- the reaction cyclo[C(CHCH)CHCHCHCH]* + O* → cyclo[C(CHC)CHCHCHCH]* + OH* on Ru(0001): harmonic transition-state theory on rev-vdW-DF2 (remark: this method missed its lab check on barriers) log10 of the forward rate constant in site⁻¹ s⁻¹ at 200 °C and unit coverages -0.8, log10 of the forward rate constant in site⁻¹ s⁻¹ at 300 °C and unit coverages 1.7, log10 of the forward rate constant in site⁻¹ s⁻¹ at 400 °C and unit coverages 3.5, log10 of the backward rate constant in site⁻¹ s⁻¹ at 300 °C and unit coverages 5.4
- C2* → 2 C* on the Mo(110) surface: harmonic transition-state theory on RPBE//rev-vdW-DF2 200 °C forward rate constant, log10(k/s⁻¹) -4.7, 300 °C forward rate constant, log10(k/s⁻¹) -1.5, 400 °C forward rate constant, log10(k/s⁻¹) 0.7, log10 of the backward rate constant in site⁻¹ s⁻¹ at 300 °C and unit coverages 1.0